DFT results

Calculations on rhombohedral GeSe with r2SCAN+rVV10 with independent particles and r2SCAN+rVV10's gap, where absorption reaches 1 per μm (remark: by direct transitions alone, 0.09 eV above the indirect gap) yield a photon energy at α = 1 × 10⁴ cm⁻¹ of 0.57 eV.
Calculations on elpasolite Rb2KFeF6 with r2SCAN+U yield a crystallographic density D_x of 3.61 g/cm^3 and an energy relative to the most stable decomposition products of -16 meV atom⁻¹.
Calculations on NaGeAs [P63mc] with r2SCAN yield a crystallographic density D_x of 4.03 g/cm^3, an energy relative to the most stable decomposition products of 5 meV atom⁻¹ and a cohesive energy E_c of 2.96 eV atom⁻¹.
Calculations on ZrW2B4 [Immm] with PBEsol yield a crystallographic density D_x of 11.78 g/cm^3 and a DOS at E_F of 0.30 per eV per atom.